DFT results

Within r2SCAN meta-GGA, RbBa2TaO5 [Immm] (+0.8% biaxial strain in the (010) plane) is found to have a lowest zone-centre optic mode frequency (negative when imaginary) of 38.46 cm^-1, a direction-averaged optical dielectric constant of 3.847 and a direction-averaged n(0) of 1.961.
Mg₃Zn₂O₅ [I4/mmm] (at 12 GPa) was studied in DFT (PBEsol), where its lowest zone-centre optic mode frequency (negative when imaginary) equals 119.3 cm^-1, its orientation-averaged phonon thermal conductivity at room temperature equals 22.37 W m-1 K-1, its κ_ph(300 K) perpendicular to the c axis equals 25.17 W m-1 K-1 and its lattice thermal conductivity (κ_xx + κ_yy + κ_zz)/3 at room temperature with one isotope per element equals 23.26 W m-1 K-1.
MnOsAl [P4/nmm] was studied in PET-OMat-S (machine-learned potential), where its lowest zone-centre optic mode frequency (negative when imaginary) equals 111.2 cm^-1.
Within DFT (PBEsol), SnGe [I212121] (remark: metallic, and in good metals electrons carry most of the heat; the lattice part leaves out scattering by electrons, so may be too high) is found to have a lowest zone-centre optic mode frequency (negative when imaginary) of 46.20 cm^-1, an orientation-averaged phonon thermal conductivity at room temperature of 12.19 W m-1 K-1 and a lattice thermal conductivity (κ_xx + κ_yy + κ_zz)/3 at room temperature with one isotope per element of 12.67 W m-1 K-1.
Within r2SCAN meta-GGA, Mg₂GaSi [Amm2] (uniaxial [100] strain of -0.75%) is found to have a lowest zone-centre optic mode frequency (negative when imaginary) of 132.9 cm^-1.
Within DFT (PBEsol), Co3Al [Fm-3m] is found to have a lowest zone-centre optic mode frequency (negative when imaginary) of 242.2 cm^-1.
Within HSE06 hybrid DFT, CsKNa₂Te₂ [P4mm] is found to have a lowest zone-centre optic mode frequency (negative when imaginary) of 50.50 cm^-1.
Within PET-MAD-S 1.6 (machine-learned potential), Ca2BiSb2 [Immm] is found to have a lowest zone-centre optic mode frequency (negative when imaginary) of 53.75 cm^-1.